First-principles data

At the DFT-r2SCAN level, sphalerite-structure Al0.67Sc0.33N:Gd (4.17 at.% of cations) (fully relaxed Al30Sc16Gd2N48 supercell, one special quasi-random structure) (remark: not checked against measurements) shows a relative energy (wurtzite phase = 0) of 120.2 meV per formula unit.
At the DFT-PBEsol level, sphalerite-structure GaN:Y (8.33 at.% of cations) (fully relaxed Ga44Y4N48 supercell, one special quasi-random structure) (remark: not checked against measurements) shows a relative energy (wurtzite phase = 0) of 22.9 meV per formula unit.